Crystal	Symmetry	System	Functional	Remark	Substitution energy [eV]
TaPtSe2Te2	P-3m1, #164	Bi replacing Se (Bi_Se), 1 in 8	HSE	doubtful: it includes the strain energy of another functional's geometry	0.64
Mo4Al3	I4/mmm, #139	Mn replacing Mo (Mn_Mo) (next to 6 Al and 8 Mo), 1 in 20	GGA-PBEsol	-	0.23
MnFe2Si	Fm-3m	Ru substituting for Fe, 1 in 16	WC	doubtful: it includes the strain energy of another functional's geometry	-0.01
Sc7Si2Te2	Imm2	Br substituting for Te (7-fold site), 1 in 6	HSE	-	0.62
InVO4-V	-	Fe replacing In (Fe_In), 1 in 4	GGA-PBEsol	-	1.28
Mg2MnIr5B2	P4/mbm, #127	Cu replacing Ir (Cu_Ir) (4-fold site), 1 in 20	HSE	not the ground state	1.17
TaRh7	Fm-3m, #225	Ru replacing Rh (Ru_Rh) (next to 12 Rh), 1 in 28	r²SCAN	-	-0.13
Y5Ge3	P63/mcm, #193	Al replacing Ge (Al_Ge), 1 in 12	DFT-LDA	doubtful: it includes the strain energy of another functional's geometry	1.62
Mg2TiGa	P4/mmm, #123	Sc replacing Ti (Sc_Ti), 1 in 8	rMS-RPBEl	doubtful: it includes the strain energy of another functional's geometry	-0.57
SrMn2Sb2	P-3m1	Ge substituting for Sb, 1 in 12	r²SCAN+rVV10	-	0.93
La2ScRh4P3	P-4m2, #115	As replacing P (As_P) (8-fold site), 1 in 12	r²SCAN	-	0.06
Nb3Au	Pm-3n	Ca substituting for Nb, 1 in 24	HSE	-	1.31